DFT results

Task: estimate the r2SCAN meta-GGA result for an O atom (bonded to 1 In and 3 Ga; 3.86 Å from the defect) at interstitial H (charge -1; as a hydroxyl; nearest metals Ga at 2.5 Å, Zn at 2.7 Å, In at 2.8 Å, In at 3.1 Å and In at 3.1 Å) in low-density a-InGaZnO₄ model with ρ = 4.75 g·cm⁻³ (remark: such values missed their lab check; a learned potential made the glass; metals trap two of the electrons, and in HSE06 such forms are almost never as stable as charge +1; includes a lasting rearrangement of the glass).
Answer: quadrupole coupling C_Q of ¹⁷O 3.06 MHz and field-gradient asymmetry η 0.89

Q: What does HSE06 on r2SCAN geometries give for an O atom (bonded to 2 In and 1 Ga; 2.86 Å from the defect) at an O vacancy holding one H (charge -1; as H on metal; the missing O was bonded to 3 In; nearest metals In at 1.6 Å, In at 2.1 Å, Ga at 3.1 Å, In at 3.5 Å and In at 3.6 Å) in indium gallium oxide (amorphous, 1 In per 1 Ga) (remark: such values missed their lab check; a learned potential made the glass; it may ionize in a larger cell; metals trap two of the electrons, and in HSE06 such forms are almost never as stable as charge +1)?
A: The quadrupole coupling C_Q of ¹⁷O is 5.19 MHz.